Calculated properties

Ruddlesden-Popper phase Ba$_5$Zr$_4$O$_{13}$, stress-free by LDA (remark: not checked against measurements) => total energy minus that of 4 perovskite BaZrO$_3$ + 1 rock-salt BaO -190.8 meV per formula unit